{"formula": "HfNbO4", "sg": "I41/a", "xc": "DFT (PBE)", "remark": "doubtful: it includes the strain energy of another functional's geometry", "heat of formation [eV per atom]": -2.83}
{"formula": "Hf2Pb3C3Sn2", "sg": "R3m", "case": "in the Ge2Pb3C3Sn2 lattice", "xc": "DFT-LDA", "mean NN distance [Å]": 2.356, "mean first-shell distance ⟨R⟩ for the Hf site [Å]": 2.923}
{"formula": "ordered HfW0.5Mo1.5N3", "sg": "P3m1", "case": "-2.25% biaxial strain parallel to (0001), zero out-of-plane strain", "xc": "optB88-vdW", "electronic DOS in a window of about ±0.4 eV centered on the Fermi energy [states/eV per atom]": 0.336}
{"formula": "MgMn2O4", "sg": "Fddd", "xc": "MACE-MPA-0 (machine-learned potential)", "remark": "doubtful; without LO-TO splitting", "highest optical phonon frequency at Γ [1/cm]": 598}
{"formula": "ordered Li3OCl0.5Br0.5", "sg": "P4/mmm", "case": "under uniaxial strain of +3.6% in the [001] direction", "xc": "DFT (PBE)", "average lateral strain [%]": -0.912}
{"formula": "Pb2SnSe2Te", "sg": "I4mm", "case": "under uniaxial strain of -1.5% in the [100] direction", "xc": "DFT (PBEsol)", "strain energy [meV/atom]": 1.124, "tension-positive uniaxial stress [GPa]": -0.795}
{"formula": "NaAgCl2", "sg": "P4/mmm", "xc": "BLYP", "computed energy gap [eV]": 1.55}
{"formula": "Nb4C3", "sg": "R-3m", "case": "-1.5% uniaxial strain along [11-20]", "xc": "MEAM (force field)", "remark": "doubtful: the cells may differ in a second way, such as a distortion that only some of them made, so their differences needn't come from the stated change", "volume per atom [Å3/atom]": 12.8}